[r2SCAN+D3(BJ)] MoSeTe (Pm), biaxially strained by -1.5% in the (001) plane: volume = 23.0 Å^3/atom
[PBEsol] Ni₂Cu₇ (P3̄1m): E_f = 0.00 eV atom⁻¹
[r2SCAN] HfPdNiAl (F4̄3m), lattice fixed to that of HfPdAuAl: DOS near E_F (about ±0.2 eV) = 0.659 states/eV per atom, ⟨v_F⟩ = 4.359 10⁵ m/s, highest spin magnetic moment among all atomic sites = 0.000 μB
[PET-OMat-S (machine-learned potential)] SnSiC4As8 (P-43m): E_f = 1.57 eV atom⁻¹
[r2SCAN] MnFe₂SiGe (Pm): volume = 13.3 Å^3/atom
[HSE06] Al8As3Sb5 (R3m): calculated VBM–CBM gap = 1.17 eV
[Tersoff (force field)] 4H-Ge, sheared by +3% between the [112̄0] and [11̄00] axes: energy relative to the unstrained structure = 3.711 meV/atom, τ = 1.743 GPa
[GAM] Hg₄STe₃ (P4̄3m), biaxially strained by -1.5% in the (001) plane: volume = 36.1 Å^3/atom